DFT results

| Compound | System | Method | Remark | Formation energy with CH₄(g) and H₂(g) as reference states [eV] | Coverage-induced change in adsorption energy from the clean surface (positive if weaker) [eV] |
|---|---|---|---|---|---|
| CHC* on O-precovered Ir(111), 7.8 O nm⁻² | surface cell area 1.03 nm² | optB88-vdW//rev-vdW-DF2 | the same calculation in rev-vdW-DF2 missed its lab check on clean surfaces | 3.90 | 1.28 |